First-principles data

* Sn3ZrS7Se [Pm], neutral vacant S site (Va_S) (site 6 of 7), 36-atom supercell: HSE06+D3(BJ) calculated max. energy gap near EF 1.129 eV, calculated electronic gap between occupied and empty levels 1.129 eV
* AcBr2I [Cmcm]: DFT-LDA calculated band gap Eg 2.7 eV
* NiRuSrO6(11-20) surface [P312], 5.0-Å-thick slab: HSE06 hybrid DFT largest single-site spin moment (m_max) 2.063 Bohr magnetons
* Mn6CN2 [P-31m], neutral H interstitial, 27-atom cell, from the pure elements: DFT-LDA (remark: doubtful: it includes the strain energy of another functional's geometry) formation energy E_f -0.3 eV
* GaAuSr4 [P4/mmm]: PET-MAD-S 1.6 (machine-learned potential) atomic volume 37 Å^3/atom
* MoTlOI4 [C2], sheet, 3 layers: r2SCAN+rVV10 (remark: not the ground state) total magnetic moment per atom 0.1 μ_B/atom
* germanium(IV) sulfide [Fdd2], Bi substitutional on S (Bi_S) (site 2 of 3), 1 out of 24: GGA-PBEsol total spin magnetic moment of the cell 1 Bohr magnetons, largest single-site spin moment (m_max) 0.303 Bohr magnetons
* PtIr3Y2Si4 [P-4m2], neutral vacant Ir site (Va_Ir) (4-fold site), 30-atom supercell: r2SCAN+D3(BJ) density of states within about 0.4 eV of the Fermi energy 0.420 states/eV per atom
* Sn2Sr3O7 [Cmcm], Ag substitutional on Sr (Ag_Sr) (8-fold site), 1 out of 6: DD-PBE0 calculated max. energy gap near EF 1.845 eV, calculated electronic gap between occupied and empty levels 1.584 eV, total spin magnetic moment of the cell 1 Bohr magnetons, largest single-site spin moment (m_max) 0.408 Bohr magnetons
* Ba3MnN3 [P63/m], (0001) surface, 13.6 Å film: GGA-PBEsol electron work function 2.3 eV
* AlGaSe3 [Cmc2_1]: rVV10 me* 0.12 m₀
* Ca4IrCu [C2/c]: HSE06 hybrid DFT (remark: doubtful: it includes the strain energy of another functional's geometry) ΔEf -0.2 eV atom⁻¹